Calculated properties

Compound & Case & Functional & Remark & ¹⁷O NMR quadrupolar coupling parameter C_Q [MHz] \\
\hline
amorphous ternary oxide containing gallium and zinc in a mole ratio of 2 to 1 & O atom (bonded to 2 Ga and 1 Zn; 3.30 Å from the defect) at interstitial H (charge +1; as a hydroxyl; nearest metals Ga at 2.5 Å, Ga at 2.6 Å, Ga at 2.7 Å, Zn at 2.9 Å and Ga at 2.9 Å) & LAK on r2SCAN geometries & such values missed their lab check; a learned potential made the glass; includes a lasting rearrangement of the glass & 4.83 \\
amorphous ternary oxide containing indium and gallium in a mole ratio of 1 to 2 & O atom (bonded to 1 In and 2 Ga at 1.91 to 2.17 Å), defect-free, melt-quenched sample 8 & LAK on r2SCAN geometries & such values missed their lab check; a learned potential made the glass & 4.92 \\
amorphous ternary oxide containing gallium and zinc in a mole ratio of 1 to 1 & O atom (bonded to 1 Ga and 2 Zn; 3.65 Å from the defect) at interstitial H (charge +1; as a hydroxyl; nearest metals Zn at 2.3 Å, Zn at 2.3 Å, Ga at 2.4 Å, Zn at 2.5 Å and Ga at 3.0 Å) & HSE06 on r2SCAN geometries & such values missed their lab check; a learned potential made the glass & 6.31 \\
amorphous ternary oxide containing indium and gallium in a mole ratio of 1 to 5 & O atom (bonded to 3 Ga; 2.97 Å from the defect) at an O vacancy holding one H (charge +1; as H on metal; the missing O was bonded to 4 Ga; nearest metals Ga at 1.9 Å, Ga at 2.2 Å, Ga at 2.3 Å, Ga at 2.5 Å and Ga at 3.3 Å) & LAK on r2SCAN geometries & such values missed their lab check; a learned potential made the glass & 4.80 \\